Simulation summary

RPBE predicts that GaAl3S6 (R3) has a reciprocal of the direction-averaged inverse hole effective mass of 0.673 m_e.

r²SCAN gives Ge2Y2Te5 (P-3m1) a reciprocal of the direction-averaged inverse hole effective mass of 0.857 m_e.

PBEsol gives AlBi2FeO6 (R3) (remark: doubtful) a reciprocal of the direction-averaged inverse hole effective mass of 4.059 m_e.

LDA gives Ge4SSe2Te (Pm) (uniaxial strain ∥ [010]: +1%) a reciprocal of the direction-averaged inverse hole effective mass of 0.609 m_e.

PBEsol predicts that SrCa3Zn2N4 (Amm2) (under biaxial strain of +1.5% in the (001) plane) has a reciprocal of the direction-averaged inverse hole effective mass of 0.761 m_e, a strain energy of 3.379 meV per atom and a direction-averaged in-plane stress σ_ip (positive for tension) of 2.247 GPa.

LDA gives orthorhombic K3SbS4 (under biaxial strain of +2% in the (001) plane, other dimensions fixed) a reciprocal of the direction-averaged inverse hole effective mass of 1.817 m_e.

SCAN gives Cu4In3AlO8 (P2/m) (remark: doubtful) a reciprocal of the direction-averaged inverse hole effective mass of 3.220 m_e.

PBEsol gives Ge2Bi2SeTe4 (Cm) (remark: doubtful: the gap is so narrow that the bands may be inverted) a reciprocal of the direction-averaged inverse hole effective mass of 0.100 m_e.